DFT results

Within r2SCAN+rVV10 shifted to the HSE06 gap, monoclinic Rb3NaU3Se8 in C2/m is found to have a long-wavelength refractive index of 2.29, a high-frequency dielectric constant ε∞ of 5.25, a RI at 589 nm of 2.67, a birefringence in the long-wavelength limit of 0.399, an optical birefringence at 589 nm of 0.840 and an E_onset (direct absorption, α = 1/μm) of 2.39 eV.

Within r2SCAN shifted to the HSE06 gap, trigonal RbTlPtF6 in P312 is found to have a long-wavelength refractive index of 1.59, a high-frequency dielectric constant ε∞ of 2.53, a RI at 589 nm of 1.61, a birefringence in the long-wavelength limit of 0.028, an optical birefringence at 589 nm of 0.030 and an Abbe's number of 37.

Within r2SCAN shifted to the HSE06 gap, triclinic Sm3(BO3)S3 in P-1 is found to have a long-wavelength refractive index of 2.31, a high-frequency dielectric constant ε∞ of 5.33, a RI at 589 nm of 2.42, a birefringence in the long-wavelength limit of 0.061, an optical birefringence at 589 nm of 0.078 and an E_onset (direct absorption, α = 1/μm) of 2.89 eV.

orthorhombic GdTbAg2S4 in Cmm2 was studied in r2SCAN shifted to the HSE06 gap, where its long-wavelength refractive index equals 2.59, its high-frequency dielectric constant ε∞ equals 6.70, its RI at 589 nm equals 2.80, its birefringence in the long-wavelength limit equals 0.092, its optical birefringence at 589 nm equals 0.097 and its E_onset (direct absorption, α = 1/μm) equals 2.75 eV.